Computed values

Ga2CuPdCa(100) surface (space group I-4m2, #119), film 4.2 angstroms in thickness; HISS (remark: doubtful: it includes the strain energy of another functional's geometry); specific surface energy: 0.99 J/m²
Rh6Zr5Sc(010) surface (space group Cmmm, #65), film 20.7 angstroms in thickness; HSEsol (remark: doubtful: it includes the strain energy of another functional's geometry); specific surface energy: 1.61 J/m²